3C-SiC, Be_i diffusion, +2 charge state; HSE06 (remark: this method missed its lab check); migration energy for three-dimensional diffusion: 2.63 eV
zinc-blende BN, Zn_i diffusion, +2 charge state; r2SCAN; migration barrier in all three dimensions: 1.50 eV
monoclinic HfO2, Ti_i diffusion, +2 charge state; HSE06 (remark: If the spin changes on the way, to 2 unpaired electrons, the barrier in r2SCAN could be as low as 2.66 eV; If the spin changes on the way, to 2 unpaired electrons, the barrier in HSE06 could be as low as 2.61 eV; this method missed its lab check); migration barrier along [1 0 1]: 2.83 eV
bulk 2H-WSe2, Ni_i diffusion, neutral; RPA+ on HSE06's orbitals (remark: this method missed its lab check); migration energy within the (0 0 1) plane: 1.13 eV
bixbyite Y2O3, diffusion of yttrium-site titanium via yttrium vacancies, -2 charge state; r2SCAN; migration barrier in all three dimensions: 2.75 eV
LiBr·H2O in Cmcm, H migration by the vacancy mechanism, charge: 1, path: the easiest; r²SCAN on a learned potential's paths; diffusion energy barrier: 0.27 eV
fergusonite TaGdO4 in C2/c, no. 15, oxygen diffusion via vacancies, ion charge: -2, path: the easiest; r²SCAN on a learned potential's paths; diffusion energy barrier: 0.64 eV
MoS2 in P63/mmc, Co migration by the interstitial mechanism, bulk 2H, charge +1, unpaired electrons: 2; r2SCAN; migration barrier within the (0 0 1) plane: 0.50 eV